Calculated properties

Calculations on cubic Ca3Zn3Te2O12 (Ia-3d) with r²SCAN yield an elastic constant (C11) of 206 GPa, an elastic constant (C12) of 77.6 GPa and an elastic constant (C44) of 60.6 GPa. With r²SCAN, we obtain for monoclinic Pd8Ga2As (C2/m) a mean Bader charge (Pd) of -0.19 e, a mean Bader charge (Ga) of 0.67 e and a mean Bader charge (As) of 0.20 e. With r2SCAN+U, we obtain for FeHfF6 (Immm) a mean Bader basin volume (Fe) of 9.6 Å³, a mean Bader basin volume (Hf) of 9.8 Å³ and a mean Bader basin volume (F) of 16.5 Å³. With r2SCAN+U, we obtain for CoMnPtO6 (P-31c) a resistivity times mean free path along worst axis of 56.4 ×10⁻¹⁶ Ω m² and a spin polarisation of current of 100 %. With r²SCAN, we obtain for orthorhombic Ca2Au2Hg3 (Cmmm) a plasma frequency of 4.70 eV, a rms Fermi velocity of 7.81 ×10⁵ m/s, a resistivity times mean free path of 18.3 ×10⁻¹⁶ Ω m², a lowest plasma frequency of 4.37 eV, a highest plasma frequency of 5.21 eV and a resistivity times mean free path along best axis of 15.4 ×10⁻¹⁶ Ω m². Calculations on SrPt3Ge (I4mm) with r²SCAN yield an electrons per atom (filled shells, Pt 5d) of 9.1, a band centre from the Fermi level (filled shells, Pt 5d) of -3.40 eV, an electrons per atom (filled shells, Ge 4s) of 1.5, a band centre from the Fermi level (filled shells, Ge 4s) of -9.78 eV, an electrons per atom (filled shells, Ge 4p) of 2.9 and a band centre from the Fermi level (filled shells, Ge 4p) of -4.43 eV. Calculations on orthorhombic SrZrTe4 (Cmcm) with r2SCAN+rVV10 yield a wavelength (dip in reflectance) of 620 nm and a reflectance (dip in reflectance) of 36 %. Calculations on orthorhombic KNa2IrN2 (Pnnm) with r²SCAN yield an electron mass (along b) of 2.2 m_e, an electron mass (along a) of 2.9 m_e and an electron mass (along c) of 3.6 m_e. Calculations on trigonal RbK3Na2As2 (P3m1) with r2SCAN+rVV10 yield a hole mass (in the ab plane) of 2.4 m_e and a hole mass (along c) of 4.3 m_e. Calculations on KPrS2 (R-3m) with r2SCAN+rVV10 shifted to the HSE06 gap yield a refractive index at 589 nm (across c) of 2.33 and a refractive index at 589 nm (along c) of 2.18. Calculations on monoclinic InVF4 (C2/c) with r2SCAN+U shifted to the HSE06 gap yield a calculated onset above band gap of 0.04 eV, an onset of direct absorption at 10 per μm of 4.20 eV, a direct absorption at 589 nm of 0.00 per μm and an efficiency of an ideal solar cell 0.5 μm thick by direct absorption of 13.7 %. Calculations on tetragonal CrPd2Pt (P4/mmm) with r²SCAN yield a states at Fermi level with spin-orbit coupling of 1.16 per eV per atom.